Simulation summary

C7H5NO5 (space group #2), -0.8% biaxial strain in the (100) plane by HSE06+D3 => calculated energy gap 3.62 eV
COS (space group R3m) by QSGW => calculated energy gap 9.45 eV
CdMgO6Zn4 (space group #143), +3% biaxial strain in the (0001) plane, other dimensions held by HSE06 hybrid DFT => calculated energy gap 2.44 eV
Hg2MgTe4Zn (space group #160) by DFT (PBEsol) (remark: doubtful: the gap is so narrow that the bands may be crossed or inverted) => calculated energy gap 0.11 eV
Pb6SSe4Te (space group P3m1) by HSE06 hybrid DFT => calculated energy gap 0.84 eV
C4Ge5Si7 (space group #6), at 15 GPa by r2SCAN meta-GGA => calculated energy gap 0.00 eV
Pb2SnS3 (space group Pmmn), -1% biaxial strain in the (001) plane by DFT-LDA => calculated energy gap 0.00 eV
ZnIn2GeO6 (space group R3), -1.6% uniaxial strain along [0001] by HSE06 hybrid DFT => calculated energy gap 3.29 eV
SrPdIn (space group P-62m) by HSE06 hybrid DFT => calculated energy gap 0.00 eV
Cu2Fe3Ir3 (space group #65) by DFT-LDA => calculated energy gap 0.00 eV
Mg7Zn (space group #187), +0.5% uniaxial strain along [1-100] by HSE06 hybrid DFT => calculated energy gap 0.00 eV
Ge2PbSSe2 (space group #156) by SOGGA11 => calculated energy gap 0.00 eV
HfNi3P4PdZr2 (space group #6) by DFT-LDA => calculated energy gap 0.00 eV
AuPt2Sn4 (space group #166), +1% biaxial strain in the (0001) plane by DFT (PBEsol) => calculated energy gap 0.00 eV
Y3Pt2AuIn3 (space group P-62m) by HSE06 hybrid DFT => calculated energy gap 0.00 eV
CdZn4O5 (space group Immm), on the lattice of MgZn4O5 by BEEF-vdW => calculated energy gap 0.85 eV
Ir4AgCu (space group Amm2) by DFT-LDA => calculated energy gap 0.00 eV
InPd3 (space group #221), +3.6% biaxial strain in the (110) plane by HSE06 hybrid DFT => calculated energy gap 0.00 eV
Mg2SSe (space group #115), -2% uniaxial strain along [100] by DD-r²SCANH => calculated energy gap 4.65 eV
Al2PtTi (space group #123) by HSE06 hybrid DFT => calculated energy gap 0.00 eV
C3H9ClSi (space group P21/m), +1% biaxial strain in the (100) plane by rVV10 => calculated energy gap 5.59 eV
GeHgSe (space group #31) by HSE06 hybrid DFT => calculated energy gap 0.00 eV
As2CuZr2 (space group #194) by DFT-LDA => calculated energy gap 0.00 eV
Al2LaO6Y (space group #44), at 3 GPa by rev-vdW-DF2 => calculated energy gap 4.09 eV